Sr-substituted m-phase HfO₂ (P21/c) with a Sr cation fraction of 6.25% and a compensating O-vacancy fraction of 3.12%, εxx = εyy = 0% referred to the polar phase's (111) plane, this phase's own lowest-energy orientation, one SQS realization, Hf₃₀Sr₂O₆₂ | r²SCAN+rVV10 (remark: not checked against measurements; the monoclinic phase is strongly distorted) | mean static permittivity (at fixed strain) 23.7 | static permittivity normal to the film (at fixed strain, with its long axis at about 55° to the film's normal, its twofold axis at about 55° to the film's normal and the normal within its acute angle) 20.1 | mean optical permittivity 4.46 | lowest principal static permittivity (at fixed strain) 17.2 | middle principal static permittivity (at fixed strain) 21.8 | highest principal static permittivity (at fixed strain) 31.9
the gas-phase reaction MoOCl4 + HOSiH2OSiH2OH → MoO(OSiH2OSiH2OH)Cl3 + HCl, second reactant: a molecular model of a pair of neighbouring silanols; surface modeled: silica | transition-state theory with Eckart tunneling on PW6B95-D3(BJ)//ωB97X-D3(BJ) (remark: not checked against measurements; a proton relay through the neighboring OH wasn't searched, and can be far lower) | log10 of the rate constant in cm³ molecule⁻¹ s⁻¹ (100 °C, high-pressure limit) -16.6 | log10 of the rate constant in cm³ molecule⁻¹ s⁻¹ (200 °C, high-pressure limit) -16.5 | log10 of the rate constant in cm³ molecule⁻¹ s⁻¹ (300 °C, high-pressure limit) -16.4 | log10 of the rate constant in cm³ molecule⁻¹ s⁻¹ (400 °C, high-pressure limit) -16.3
Mg-Ta co-doped wurtzite AlN with 4.17% Mg and 2.08% Ta on the cation sites, unstressed, one Al₄₅Mg₂TaN₄₈ SQS, uniform polarity inversion across the flat-layer hexagonal state | HSE06 on r²SCAN+rVV10 geometries (remark: not checked against measurements) | switching barrier 191.1 meV per formula unit
substitutional W on Al sites at the θ-CuAl₂ (101)[010] symmetric tilt boundary, solute coverage 1.08 atoms/nm² | PBEsol + Landauer transport (remark: the same calculation in r2SCAN missed its lab check on pure metals' clean boundaries; a lower structure of the clean boundary exists; may not be converged) | specific resistance added to the clean boundary's 0.166 fΩ m² | specific resistance 0.803 fΩ m² | mean electron reflection probability 44.8 % | Landauer conductance per area 0.5583 ×10¹⁵ S/m²